a single Ru adatom on Mo(110) with Si in a quarter of its top layer
functional: transition-state theory on PBEsol with r2SCAN+rVV10's prefactor
remark: not checked against measurements; the added element's arrangement is assumed
surface-diffusion hop rate per path, lowest-barrier direction, 25 °C: 0.00012 s⁻¹
surface-diffusion hop rate per path, lowest-barrier direction, 100 °C: 0.24 s⁻¹
surface-diffusion hop rate per path, lowest-barrier direction, 250 °C: 1400 s⁻¹
surface-diffusion hop rate per path, lowest-barrier direction, 400 °C: 170000 s⁻¹

a single Mo adatom on Cu(111) with Al in a quarter of its top layer
functional: transition-state theory on PBEsol with r2SCAN+rVV10's prefactor
remark: not checked against measurements; the added element's arrangement is assumed
surface-diffusion hop rate per path, lowest-barrier direction, 25 °C: 4.5e+08 s⁻¹
surface-diffusion hop rate per path, lowest-barrier direction, 100 °C: 2.2e+09 s⁻¹
surface-diffusion hop rate per path, lowest-barrier direction, 250 °C: 1.4e+10 s⁻¹
surface-diffusion hop rate per path, lowest-barrier direction, 400 °C: 3.8e+10 s⁻¹

isolated Mo adatom on W(110) with 25% Mg in the top layer
functional: transition-state theory on RPBE with r2SCAN+rVV10's prefactor
remark: not checked against measurements; the added element's arrangement is assumed
surface-diffusion hop rate per path, lowest-barrier direction, 25 °C: 1.2e-23 s⁻¹
surface-diffusion hop rate per path, lowest-barrier direction, 100 °C: 2.2e-16 s⁻¹
surface-diffusion hop rate per path, lowest-barrier direction, 250 °C: 4.1e-08 s⁻¹
surface-diffusion hop rate per path, lowest-barrier direction, 400 °C: 0.0016 s⁻¹

single ruthenium adatom on ruthenium (0001) with tungsten on a quarter of the top-layer lattice sites
functional: transition-state theory on r2SCAN+rVV10
remark: not checked against measurements; the program warned about an electronic state; the added element's arrangement is assumed
surface-diffusion hop rate per path, lowest-barrier direction, 25 °C: 5700 s⁻¹
surface-diffusion hop rate per path, lowest-barrier direction, 100 °C: 340000 s⁻¹
surface-diffusion hop rate per path, lowest-barrier direction, 250 °C: 3.6e+07 s⁻¹
surface-diffusion hop rate per path, lowest-barrier direction, 400 °C: 4.8e+08 s⁻¹

one Ru atom coadsorbed with 0.25 monolayer of N on Co(0001)
functional: transition-state theory on r2SCAN+rVV10
remark: not checked against measurements; the added element's arrangement is assumed; the prefactor is assumed, and may be tenfold off
surface-diffusion hop rate per path, lowest-barrier direction, 25 °C: 6.9e-05 s⁻¹
surface-diffusion hop rate per path, lowest-barrier direction, 100 °C: 0.22 s⁻¹
surface-diffusion hop rate per path, lowest-barrier direction, 250 °C: 2400 s⁻¹
surface-diffusion hop rate per path, lowest-barrier direction, 400 °C: 430000 s⁻¹

isolated Rh adatom on H-covered Si(111) (H bound 1:1 to the top-layer Si atoms)
functional: transition-state theory on r2SCAN+rVV10
remark: this method missed its lab check on barriers; it lies within the top layers, so is no ordinary adatom; may depend on the cell and k-mesh
surface-diffusion hop rate per path, lowest-barrier direction, 25 °C: 4.2e-08 s⁻¹
surface-diffusion hop rate per path, lowest-barrier direction, 100 °C: 0.00045 s⁻¹
surface-diffusion hop rate per path, lowest-barrier direction, 250 °C: 18 s⁻¹
surface-diffusion hop rate per path, lowest-barrier direction, 400 °C: 6200 s⁻¹

single Co adatom on a 1-ML pseudomorphic Mo overlayer on Ta(110)
functional: transition-state theory on RPBE with r2SCAN+rVV10's prefactor
remark: not checked against measurements; the added element's arrangement is assumed
surface-diffusion hop rate per path, lowest-barrier direction, 25 °C: 65000 s⁻¹
surface-diffusion hop rate per path, lowest-barrier direction, 100 °C: 2e+06 s⁻¹
surface-diffusion hop rate per path, lowest-barrier direction, 250 °C: 9.8e+07 s⁻¹
surface-diffusion hop rate per path, lowest-barrier direction, 400 °C: 8.5e+08 s⁻¹

one Cu adatom on the Ir(111) surface biaxially compressed by 1.5%
functional: transition-state theory on PBEsol with r2SCAN+rVV10's prefactor
remark: not checked against measurements; only a scale, as the barrier is under 3 kT
surface-diffusion hop rate per path, lowest-barrier direction, 400 °C: 1.5e+11 s⁻¹

a single Rh adatom on Rh(111) with Ta in a quarter of its top layer
functional: transition-state theory on RPBE with PBEsol's prefactor
remark: not checked against measurements; the program warned about an electronic state; the added element's arrangement is assumed
surface-diffusion hop rate per path, lowest-barrier direction, 25 °C: 82 s⁻¹
surface-diffusion hop rate per path, lowest-barrier direction, 100 °C: 10000 s⁻¹
surface-diffusion hop rate per path, lowest-barrier direction, 250 °C: 2.5e+06 s⁻¹
surface-diffusion hop rate per path, lowest-barrier direction, 400 °C: 5.4e+07 s⁻¹